* gaseous [La(NMe2)3]2: PBE0-D3(BJ) closest La-N separation between the central atom and its ligands 2.274 angstrom, max. La-N bond length (central atom to ligand) 2.565 angstrom, intrinsic atomic orbital (IAO) charge of the central La atom 1.07 e, central-atom La charge from Bader charge analysis 2.01 e, d(M···M), M = central atom 3.862 angstrom